crystal & case & theory & Mo 4d share of the orbital emptied by vertical ionization [%] & O 2p share of the orbital emptied by vertical ionization [%] & C 2p share of the orbital emptied by vertical ionization [%] & root-mean-square radius of the orbital emptied by vertical ionization [Å] \\
\hline
gaseous Mo(CO)5(py) & name: pentacarbonyl(pyridine)molybdenum & ωB97M-V//ωB97X-D3(BJ) & 65 & 17 & 15 & 1.9 \\